Simulation summary

A Nb substitutional on Re (Nb<sub>Re</sub>) in BaReO<sub>3</sub> (Pm-3m) (25% Nb) was studied in r²SCAN, where its mean density of states in a window of roughly ±0.4 eV centred on E<sub>F</sub> equals 0.458 states/eV per atom.
A neutral vacant Se site (Va<sub>Se</sub>) (next to 3 Mo) in MoVS<sub>2</sub>Se<sub>2</sub> (P3m1) (24-atom cell) was studied in PBE+D3(BJ), where its mean density of states in a window of roughly ±0.4 eV centred on E<sub>F</sub> equals 0.368 states/eV per atom, its spin polarisation near the Fermi level equals -18.89 %, its net magnetic moment of the simulation cell (spin only) equals 3.236 μB and its maximum local spin moment equals 0.737 μB.
Within LDA, a N substitutional on O (N<sub>O</sub>) in Ba<sub>2</sub>CaOsO<sub>6</sub> (Fm-3m) (8.33% N) (remark: doubtful: the cells may be in different spin or electronic states, so their differences needn't come from the stated change) is found to have a mean density of states in a window of roughly ±0.4 eV centred on E<sub>F</sub> of 0.365 states/eV per atom, a spin polarisation near the Fermi level of 19.57 %, a net magnetic moment of the simulation cell (spin only) of 1.105 μB and a maximum local spin moment of 0.938 μB.
CrB-type nickel monoboride was studied in rev-vdW-DF2, where its mean density of states in a window of roughly ±0.4 eV centred on E<sub>F</sub> equals 0.307 states/eV per atom.